Simulation summary

1. a-In–Ga–Zn–O with cation ratio In:Ga:Zn = 3:1:2, In atom (bonded to 6 O at 2.09 to 2.55 Å), undefected host, quenched structure no. 4: HSE06 on r²SCAN geometries (remark: such values missed their lab check, which had only other elements; a learned potential made the glass) quadrupole coupling C_Q of ¹¹⁵In 213 MHz
2. indium zinc oxide (amorphous, 1 In per 3 Zn), In atom (bonded to 5 O; to 6 O without the defect; 2.57 Å from the defect) at interstitial H (charge -1; as a hydroxyl; nearest metals Zn at 2.2 Å, In at 2.4 Å, Zn at 2.5 Å, In at 2.6 Å and Zn at 2.6 Å): HSE06 on r²SCAN geometries (remark: such values missed their lab check, which had only other elements; a learned potential made the glass; it may ionize in a larger cell; metals trap two of the electrons, and in HSE06 such forms are almost never as stable as charge +1; includes a lasting rearrangement of the glass) quadrupole coupling C_Q of ¹¹⁵In -178 MHz
3. amorphous InGaZnO4 with a low mass density of 4.75 g cm⁻³, In atom (bonded to 5 O at 2.04 to 2.24 Å), undefected host, quenched structure no. 8: LAK on r²SCAN geometries (remark: such values missed their lab check, which had only other elements; a learned potential made the glass) quadrupole coupling C_Q of ¹¹⁵In -99 MHz
4. a-In–Ga–Zn–O with cation ratio In:Ga:Zn = 4:1:1, In atom (bonded to 6 O at 2.11 to 2.31 Å), undefected host, quenched structure no. 2: LAK on r²SCAN geometries (remark: such values missed their lab check, which had only other elements; a learned potential made the glass) quadrupole coupling C_Q of ¹¹⁵In 219 MHz